Compound, Symmetry, Case, Method, Remark, Result
LuPtIn, P-62m, cell and coordinates from the r²SCAN meta-GGA, DFT (PBEsol), -, average Fermi velocity 4.98 ×10⁵ m/s
Cu, Fm-3m, "silicon diffusion by exchange with a vacancy, Cu-site substitutional–vacancy pair, vacancy also on the Cu site", optB86b-vdW on r²SCAN geometries, not checked against measurements, "migration barrier in all three dimensions 0.63 eV; maximum saddle-point energy of the dopant-moving jumps, with the lowest dopant–vacancy pair as zero 0.63 eV; solute–vacancy binding energy (positive = attractive) 0.13 eV"
CoSi2, Fm-3m, "free-standing 1.84 nm thick (111) film, 18 atomic layers, both faces Si-terminated and cut 0.77 Å above the next Co layer, with 8.2 H atoms/nm² adsorbed in an ordered layer on the top face", PBEsol on rescaled r²SCAN geometries, not checked against measurements, "adsorption energy per H atom relative to ½ H2 (negative = bound, no ZPE) -0.48 eV"
"aqueous conversion of [Ca(OH)2(H2O)6] (distorted dodecahedral, singlet) to [Ca(OH)2(H2O)4] (octahedral, singlet)", -, atom balance closed with H2O(liq), PBE0-D3(BJ)/SMD//B3LYP-D4 with no outer waters, not checked against measurements, ΔG⦵ at 25 °C 5.9 kJ/mol
interstitial O2 molecule in amorphous In-Ga-Zn oxide (In:Ga:Zn = 4:2:3), -, "void-adjacent site where it sits as triplet O2 in charge state 0, one O not bonded to any metal, the other bonded to In at 2.58 Å", HISS, "a learned potential made the glass; not checked against measurements, and a related check on crystals missed; one site in one model", defect correlation energy U_eff 0.27 eV
amorphous SiO2 with 4.1 OH/nm², -, "band of the Si-O stretch of OH bonded to Si (mixed with the motion of the slab's own bonds; bend of OH bonded to Si; 6 modes per cell) at the reacting site before the step O-H* + O-MoCl4* → (O)2MoCl3* + HCl (earlier: MoCl5 binds at O-H and loses Cl as HCl), in-plane cell area of 1.5 nm²", r²SCAN+rVV10, "such values missed their lab check in r2SCAN+rVV10; one small patch, and a learned potential made the glass", intensity-weighted centroid of the harmonic frequencies 998 cm⁻¹; harmonic wavenumber after deuteration (H → D) 969 cm⁻¹
gas-phase conversion of ScBr3 to ScBr2Cl via protonolysis by HCl with release of HBr, -, -, PBE0-D3(BJ)//ωB97X-D3(BJ), the same calculation in ωB97M-V missed its lab check on transition metals' reaction enthalpies, 298 K reaction enthalpy 1.6 kJ/mol
Al3Sc, Pm-3m, "chromium diffusion by exchange with a vacancy, Al-site substitutional–vacancy pair, vacancy also on the Al site", DFT (r2SCAN), not checked against measurements; activation energies built on it missed their lab check, "migration barrier in all three dimensions 1.18 eV; maximum saddle-point energy of the dopant-moving jumps, with the lowest dopant–vacancy pair as zero 1.18 eV"
hydrogenated amorphous SiC with 42 atomic percent hydrogen (simulated as Si40C44H60), -, "reaction Si-Si + NH3 → Si-NH2 + H-Si of one molecule with one Si-Si bond, for cleavage of one typical 2.21 Å bond between the Si under attack (bound to 1 H, 2 C, 1 Si) and the departing Si (bound to 3 C, 1 Si, at 88°, 100° and 115° to that bond)", r²SCAN+rVV10, this method missed its lab check on reaction energies; the glass is a bond-switching model; other bonds change too; the attacked bond doesn't fully break, free energy change of the reaction at 25 °C with every gaseous species at 1 bar 1.59 eV; free energy change of the reaction at 400 °C with every gaseous species at 1 bar 2.20 eV; free energy change of the reaction at 900 °C with every gaseous species at 1 bar 2.97 eV
gas-phase dissociative ionization e⁻ + IrCp(CO)(N2) → IrCp(N2) + CO⁺ + 2 e⁻, -, -, ωB97M-V//ωB97X-D3(BJ), not checked against measurements, thermochemical onset at 0 K 16.87 eV
gas-phase reaction SiMe3(OtBu) → SiMe3(OH) + Me2C=CH2, -, -, transition-state theory on PBE0-D3(BJ), not checked against measurements, log10 of the high-pressure-limit unimolecular rate constant k∞ in s⁻¹ at 200 °C -11.8; log10 of the high-pressure-limit unimolecular rate constant k∞ in s⁻¹ at 300 °C -7.3; log10 of the high-pressure-limit unimolecular rate constant k∞ in s⁻¹ at 400 °C -4.1
α-TeO2, -, chlorine interstitial, DD-RSH-CAM, -, "d_min(Cl–O), q = +1 1.64 Å; d_min(Cl–O), q = -1 2.57 Å"
4H-SiC, P6_3mc, "complex of chlorine substituting for carbon and the hydrogen interstitial, 4H polytype, charge -1, spin 1/2, on the hexagonal site of C, about C1 symmetry, nucleus: Si with 4 C at 1.88 to 1.89 Å, 2.65 Å from the atom with the most spin", DD-PBE0 on HSE06 geometries, the isotropic part lacks core polarization, isotropic hyperfine constant a(²⁹Si) -32.1 MHz; silicon-29 dipolar hyperfine coupling constant (A∥ − A_iso)/2 -1.22 MHz
"H2Se on θ = 0.25 ML O (hcp hollows, 2×2) on Ru(0001)", -, "molecular adsorption, coverage 0.99 nm⁻²", r²SCAN+rVV10, "at best metastable, as a reacted form is lower in r2SCAN+rVV10", shortest Se(adsorbate)-Ru(surface) bond length 2.52 Å; largest Se-H bond length change upon adsorption 0.018 Å
electron-attachment-induced fragmentation of vapor-phase IrF3(OH) into IrF2(OH)⁻ and neutral F, -, -, B2GP-PLYP-D3(BJ)//ωB97X-D3(BJ), not checked against measurements, thermochemical onset at 0 K 1.11 eV
CoSi, P2_13, "random vacancies on the Si sublattice, 12.0 per 100 lattice sites, i.e. 24% of the Si sublattice, ferromagnetic initialization", LDA on PBEsol geometries, -, mean absolute local magnetic moment 0.08 μB; maximum magnitude of the on-site magnetic moment 1.13 μB